Crystal & Case & Functional & Remark & Result \\
\hline
Mo_6 adsorbed on TMS-functionalized α-cristobalite SiO$_2$(101) (2.4 O-TMS and 2.4 OH groups per nm²) & lowest-energy structure found, unreacted with the surface & HSE06+D3(BJ)//r2SCAN+rVV10 & the same calculation in r2SCAN+rVV10 missed its lab check; may include a change of the surface itself; an atom lies within the surface; rests on an intact structure that is metastable against reacting with the surface & E$_{bind}$ per atom, free-atom reference (positive = stable) 2.79 eV; dissociation energy into adsorbed 4-atom and 2-atom clusters 4.04 eV \\
Bi3 cluster adsorbed on Si(111) with 1 ML H (H to top Si atom ratio of 1:1) & lowest-energy structure found, unreacted with the surface & rev-vdW-DF2 & the same calculation in r2SCAN+rVV10 missed its lab check & E$_{bind}$ per atom, free-atom reference (positive = stable) 1.89 eV \\